Formula & System & Theory & Remark & Indium-115 quadrupolar coupling C_Q [MHz] \\
\hline
amorphous InGaZnO$_{4}$ & In atom (bonded to 5 O; 3.44 Å from the defect) at an O vacancy holding one H (charge +1; as H on metal; the missing O was bonded to 1 In, 1 Ga and 1 Zn; nearest metals Ga at 2.0 Å, Zn at 2.0 Å, In at 2.5 Å, Zn at 3.2 Å and In at 3.4 Å) & LAK on r²SCAN geometries & such values missed their lab check, which had only other elements; a learned potential made the glass & 217 \\